First-principles data

ZrCr4Si2 [P42/mnm] | PBE | magnetic moment 0.00 μ_B/atom
tetragonal Ru₄RhCoAl₆ [P4mm], +2.25% biaxial strain parallel to (001), zero out-of-plane strain | PBE | strain energy per atom 18.49 meV/atom | average in-plane normal stress (+ tensile, − compressive) 9.049 GPa
orthorhombic Ti₂CdPb [Pmmm], -1.5% (001) biaxial strain | PET-OMAD-S (machine-learned potential) | strain energy per atom 4.414 meV/atom | average in-plane normal stress (+ tensile, − compressive) -2.460 GPa
orthorhombic TiHf₂NbSi₄ [Pmmm] | PBEsol | DOS within ~0.2 eV of EF 0.522 states/eV per atom
hexagonal boron arsenide (BAs) [P6₃/mmc], uniaxial strain ∥ [112̄0]: +4.5% | LDA | lowest zone-centre optic mode frequency (negative when imaginary) 29.35 cm⁻¹
MnCo4Ni3 [P-4m2], +1% uniaxial strain along [001] | PBE | computed energy band gap 0.00 eV
orthorhombic InGaAlSb₃ [Imm2] | MACE-MPA-0 (machine-learned potential) | volume 31.8 Å³ per atom
L12 TaIr₃ [Pm3̄m], +1.5% (001) biaxial strain | r2SCAN (remark: without LO-TO splitting) | maximum zone-center phonon frequency (no LO-TO splitting) 174 cm⁻¹
tetragonal SrAl₂HfO₆ [P4/mmm], with the lattice vectors of BaAl₂HfO₆ | HSEsol | computed min. direct gap 4.115 eV
trigonal MoRu₃ [P3m1], uniaxial strain ∥ [0001]: +2% | PET-OMAD-S (machine-learned potential) | volume 14.0 Å³ per atom
hexagonal titanium diboride | PBEsol | density ρ 4.588 g/cc | mean nearest-neighbour (NN) spacing 1.949 angstrom | a 3.019 angstrom | cell length c 3.187 angstrom | mean Ti-site bond distance (CN = 12) 2.361 angstrom; vs observed: density = 4.5 g/cm³ (hexagonal, hP3), a = 3.03, c = 3.23 Å (AlB2 type)
D03 Fe₃Ga, collinear AFM, moments changing sign from one (110) plane to the next | revPBE | magnetic moment 0.00 μ_B/atom
rhombohedral Ge₃Si₇ [R3m], +1.6% (010) biaxial strain | GW (G₀W₀@PBE) | computed energy band gap 0.73 eV; vs observed: Si0.70Ge0.30 (alloy, amorphous): optical gap = 1.5 eV (film, hydrogenated (a-Si1-xGex:H))
cubic stannic oxide (SnO₂) [Fm3̄m], with the lattice vectors of VO₂ | PW91 | computed min. direct gap 4.742 eV; vs observed: SnO2 (P42/mnm): band gap = 3.5 eV (n-type electrode)
Li2NbAsO6 [R3] | LDA | volume 9.9 Å³ per atom
monoclinic YGaAl₂N₄ [Pm] | MACE-MPA-0 (machine-learned potential) | volume 12.7 Å³ per atom
FeO [Fm-3m] | r2SCAN | a 4.276 angstrom | density ρ 6.102 g/cc | mean nearest-neighbour (NN) spacing 2.138 angstrom; vs observed: a = 4.29 Å (cubic), density = 6 g/cm³ (cubic, 298 K)
trigonal Ge₂Si [P3m1] | PBEsol | elastic stiffness constant C33 155.7 GPa | elastic stiffness constant C44 46.77 GPa | polycrystalline Poisson's ratio ν (Hill average) 0.208 | empirical-model Hv 7.846 GPa | longitudinal wave speed cL in a polycrystal 5.754 km/s | transverse sound velocity vt of the polycrystalline aggregate 3.493 km/s
CuIn2SnO6 [P-6m2] | PBEsol | volume 12.5 Å³ per atom
trigonal WMo₃S₇Se [P3m1], uniaxial strain ∥ [11̄00]: -4.5% | PET-MAD-S 1.6+D3(BJ) (machine-learned potential) | strain energy per atom 25.32 meV/atom | tension-positive uniaxial stress -10.35 GPa
Mg2GeSiO6 [R3] | PBEsol | directional harmonic mean hole mass ⟨1/mh*⟩⁻¹ 2.198 m0
K3Cu2NiF9 [P4/mmm] | PBE+U | a 4.093 angstrom | cell length c 12.16 angstrom
rhombohedral GaBAs₂ [R3m] | HSE06@PBE | computed min. direct gap 0.895 eV
trigonal TaReS₂Se₂ [P3m1] | PBE+D3(BJ) | volume 19.1 Å³ per atom